Simulation summary

- a-Ta₂₈.₅₇O₇₁.₄₃, N_{O} defect, avg. over sites: HSE06 (remark: this method failed its lab check; a learned potential made the glass) (0/+) donor level above the valence band 2.44 eV, donor ionization energy (0/+) 2.45 eV, acceptor ionization energy (-/0) 1.95 eV, (-/0) acceptor level below the conduction band 2.93 eV, (-/+) transition level above the valence band 2.20 eV, (-/+) transition level below the conduction band 2.69 eV
- a-La₂₀Al₂₀O₆₀, Nᵢ defect, avg. over sites: r2SCAN (remark: the same calculation in HSE06 failed its lab check; a learned potential made the glass) (0/+) donor level above the valence band 1.41 eV, acceptor ionization energy (-/0) 1.84 eV, (2-/-) double acceptor level above the valence band 2.45 eV, (3-/2-) triple acceptor level above the valence band 2.11 eV, (-/+) transition level above the valence band 1.62 eV, (3-/-) transition level above the valence band 2.28 eV
- a-Ti₃₃.₃₃O₆₆.₆₇, Hf_{Ti} defect, avg. over sites: r2SCAN (remark: the same calculation in HSE06 failed its lab check; a learned potential made the glass) (0/+) donor level above the valence band 0.15 eV, acceptor ionization energy (-/0) 2.89 eV
- amorphous ZnSnO3, interstitial B, mean over sites: HSE06 (remark: this method failed its lab check; a learned potential made the glass; only 3 of 6 sites gave a value; the carrier often lies away from the defect) (+/3+) transition level above the valence band 2.18 eV, (+/3+) transition level below the conduction band 0.35 eV
- a-Al₂₅Hf₁₂.₅O₆₂.₅, Kᵢ defect, avg. over sites: HSE06 (remark: this method failed its lab check; a learned potential made the glass; the carrier often lies away from the defect) (0/+) donor level above the valence band 5.09 eV, donor ionization energy (0/+) 0.64 eV
- a-Si₄₀N₄₀O₂₀, Mgᵢ defect, avg. over sites: HSE06 (remark: this method failed its lab check in oxides; a learned potential made the glass) (0/2+) transition level above the valence band 2.63 eV, (0/2+) transition level below the conduction band 2.05 eV
- a-Sc₄₀O₆₀, Cᵢ defect, avg. over sites: HSE06 (remark: this method failed its lab check; a learned potential made the glass; often metastable) (0/+) donor level above the valence band 3.52 eV, donor ionization energy (0/+) 1.97 eV
- amorphous ZrO2, Pd on Zr's site, mean over sites: r2SCAN (remark: the same calculation in HSE06 failed its lab check; a learned potential made the glass) (0/+) donor level above the valence band 0.32 eV, acceptor ionization energy (-/0) 1.25 eV, (2-/-) double acceptor level above the valence band 1.52 eV, (3-/2-) triple acceptor level above the valence band 2.98 eV, (4-/3-) transition level above the valence band 2.83 eV, (-/+) transition level above the valence band 0.78 eV